First-principles data

AK13 gives As substituting for N in MnCN2 (R-3m) (1 in 16) a net spin magnetization integrated over the cell of 0.000 Bohr magnetons and a largest single-site spin moment (m_max) of 4.586 Bohr magnetons.